Computed values

At the r2SCAN+SOC level, RuRhFe2P4 (Pm) shows a net magnetization of 0.0 Bohr magnetons per atom.
According to HSE12s, the As1 Bi3 Se3 (010) surface (P2₁/m, #11) (6.3 Å slab) has a conduction band minimum below the vacuum level of 4.7 eV.
According to HSE06 hybrid DFT, the magnesium ruthenium hydride Mg₂RuH₄ (Cmcm, #63) has a theoretical largest energy gap near the Fermi level of 1.632 eV and a theoretical gap between the highest occupied and lowest unoccupied levels of 1.632 eV.
According to r2SCAN meta-GGA, KMgSbBr2Cl4 (C2) has a ΔH_f of -1.6 eV/atom.
At the DFT (PBEsol) level, As8 Ga6 In3 Te1 (Cm, #8) (near pair) (remark: doubtful) shows a pair interaction energy E_int (negative values indicate attraction) of 0.320 eV.
At the sX-LDA level, Hg substituting for In in a sheet of InSbO3 (1 in 6) (remark: doubtful: a hybrid seldom loses a moment, so this one has probably kept a false state from its start) shows a theoretical largest energy gap near the Fermi level of 3.791 eV, a theoretical gap between the highest occupied and lowest unoccupied levels of 0.000 eV, a net spin magnetization integrated over the cell of 0.000 μB and a largest local magnetic moment (spin contribution) of 0.000 μB.
According to DFT (PBEsol), As1 Ba3 P1 S8 (P3m1, #156) (remark: doubtful) has a harmonic average of the effective mass of holes over crystal directions of 0.661 m0.
At the HSE06 hybrid DFT level, the neutral N vacancy in zirconium nitride Zr₃N₂ (Immm, #71) (supercell of 35 atoms) shows a near-Fermi-level density of states (DOS, window half-width ≈ 0.4 eV) of 0.355 states/eV per atom.